Calculated properties

[r2SCAN, Reuss's bound at 300 K] orthorhombic Be₂GeO₄ (space group Pnnm, #58): Reuss bulk modulus K_R at 300 K (r2SCAN) = 211.2 GPa
[r2SCAN+rVV10, Reuss's bound at 300 K] tetragonal MgBeSe₂ (space group I4̄2d, #122): Reuss bulk modulus K_R at 300 K (r2SCAN) = 61.7 GPa